Simulation summary

[r2SCAN meta-GGA] TiPdGe (P-62m), Pb_{Ge} (next to 6 Pd and 3 Ti), with 11.1% lead (remark: doubtful: the average over energy may be far from the value at the Fermi level itself, and can even change the other way): density of states N(E) averaged over approximately EF ± 0.4 eV = 0.585 states/eV per atom
[DFT (PBEsol)] Ti2Ni3Cu (P-3m1): density of states N(E) averaged over approximately EF ± 0.4 eV = 0.875 states/eV per atom
[PBEsol+DMFT] Fe2Co4CGe2 (I4/mmm): calculated bandgap = 0.0 eV
[r²SCAN+SOC] BaZnAl3 (I4mm), neutral v_{Zn}, 45-site supercell, all Δμ = 0 relative to the elemental phases: E_form = 1.5 eV
[r2SCAN meta-GGA] LiFePb2O6 (R3), neutral v_{Fe}, periodic cell with 40 atoms (remark: doubtful: the cells may be in different spin or electronic states, so their differences needn't come from the stated change): density of states N(E) averaged over approximately EF ± 0.4 eV = 0.090 states/eV per atom, electron spin polarization in an energy window around EF = -93.27 %, total spin magnetic moment of the cell = 6.008 μB, maximum local spin moment = 1.666 μB
[r2SCAN meta-GGA] Sc4HfAl2(10-11) surface (R-3m), 8.2 Å slab: mean NN distance = 2.790 Å, extent of the slab's atomic coordinates along the surface normal = 7.585 Å, separation of the closest pair of atoms = 2.678 Å
[SevenNet-0 (machine-learned potential)] Au4InSb3O8 (R-3m): average volume per atom = 17 Å³/atom
[r2SCAN meta-GGA] Sc5Al3(110) surface (P4/mmm), 4.4 Å slab: work function Φ = 3.4 eV
[DFT-LDA] RhCo2Ni(100) surface (I4/mmm), 7.1 Å slab: calculated bandgap = 0.0 eV
[r2SCAN meta-GGA] Ca2RuIr3Si4 (P-4m2), neutral Ru interstitial, 40-atom cell: maximum displacement of a host atom from its unrelaxed position = 0.922 Å
[r2SCAN meta-GGA] MgAu8Ga2 (C2/m), (110) surface, 7.7 Å film (remark: doubtful: it includes the strain energy of another functional's geometry): E_surf = 0.9 J m-2
[HISS] V5Pd (C2/m), (100) surface, 13.3 Å film (remark: doubtful: it includes the strain energy of another functional's geometry): E_surf = 2.9 J m-2